According to r2SCAN, La3Ta2N6 (I4/mmm) has a ΔEf of -1.64 eV/atom.
At the LDA level, monoclinic K4Sc14Se21 (C2/m, monoclinic) shows a ΔEf of -1.72 eV/atom.
At the HSE06 level, tetragonal CuGaI4 (I-4, tetragonal) shows a ΔEf of -0.56 eV/atom.
At the r²SCAN+rVV10 level, monoclinic KSc24Te27 (C2/m, monoclinic) shows a ΔEf of -1.38 eV/atom.
At the HSE06+D3 level, orthorhombic Zn3Ga8O3N8HF (Cmc21, orthorhombic) shows a ΔEf of -0.97 eV/atom.
According to r2SCAN, trigonal RbCaAu2As2 (P-3m1, trigonal) has a ΔEf of -0.74 eV/atom.
According to r²SCAN+rVV10, BeZnAsI (Pna21) has a ΔEf of -0.33 eV/atom.
According to r2SCAN, monoclinic AgInGeSe2S2 (C2, monoclinic) has a ΔEf of -0.47 eV/atom.
At the PBEsol level, orthorhombic Rh3In5SiTe (Fmm2, orthorhombic) shows a ΔEf of -0.38 eV/atom.
At the r2SCAN level, triclinic CuTiVO5 (P-1, triclinic) (spin-restricted) shows a ΔEf of -2.41 eV/atom.
According to HSE06, half-Heusler ZrIrSb has a ΔEf of -1.22 eV/atom.
According to r2SCAN, orthorhombic YCuMg3S5 (Cmcm, orthorhombic) has a ΔEf of -1.61 eV/atom.
At the r²SCAN+rVV10 level, orthorhombic SrPb2Bi2 (Cmcm, orthorhombic) shows a ΔEf of -0.41 eV/atom.
According to r2SCAN, Rb2KInSb2 (Ibam) has a ΔEf of -0.60 eV/atom.
According to r²SCANh, Zn3Be12PtSe16 (I-42m) (no spin) has a ΔEf of -0.83 eV/atom.
According to r²SCAN+D4, trigonal ScTe3 (P-3m1, trigonal) has a ΔEf of -0.80 eV/atom.
At the r2SCAN level, orthorhombic CoCu49Ge6 (Pmm2, orthorhombic) shows a ΔEf of 0.01 eV/atom.
At the r²SCAN+rVV10 level, monoclinic Cs2NaTaTe4 (C2/c, monoclinic) shows a ΔEf of -0.94 eV/atom.
At the r2SCAN level, orthorhombic Pd4Au2Hg2Sb (Cmmm, orthorhombic) shows a ΔEf of -0.22 eV/atom.
According to r²SCAN+rVV10, hexagonal zinc metal (P63/mmc, hexagonal) has a ΔEf of 0.01 eV/atom.
At the r2SCAN level, rhombohedral Ni4Zn2AlGe (R-3m, rhombohedral) shows a ΔEf of -0.34 eV/atom.
At the r2SCAN level, Ho3Rh2Si3 (Cmcm) shows a ΔEf of -1.08 eV/atom.
According to r²SCAN+U+rVV10, triclinic CuPd(HCO3)(NO3)3 (P-1, triclinic) has a ΔEf of -0.62 eV/atom.
According to r²SCAN+rVV10, monoclinic KNaBiS2 (Pc, monoclinic) has a ΔEf of -0.94 eV/atom.
According to HSE06+D3, orthorhombic plumbous oxide (Cmcm, orthorhombic) has a ΔEf of -1.00 eV/atom. In the lab, PbO (red, P4/nmm) shows a formation enthalpy of -218.9 kJ/mol, or -1.134 eV/atom (298 K).
At the r2SCAN level, triclinic LiSiSe2 (P-1, triclinic) shows a ΔEf of -0.85 eV/atom.
At the r2SCAN level, monoclinic hafnium zirconate (P21/c, monoclinic) shows a ΔEf of -3.78 eV/atom.
At the r2SCAN level, monoclinic Ga2Ti2Sn2O9 (P21, monoclinic) shows a ΔEf of -2.35 eV/atom.
According to r2SCAN, tetragonal Ta4Co3Au2 (I4/mmm, tetragonal) has a ΔEf of -0.14 eV/atom.
According to r²SCAN+U+rVV10, monoclinic cupric bisulfate (P21/c, monoclinic) has a ΔEf of -1.27 eV/atom.
According to r2SCAN, orthorhombic CaYSiO3N (Pnma, orthorhombic) has a ΔEf of -2.89 eV/atom.
At the r²SCAN+rVV10 level, orthorhombic Cs2AgCrTe4 (Fddd, orthorhombic) shows a ΔEf of -0.60 eV/atom.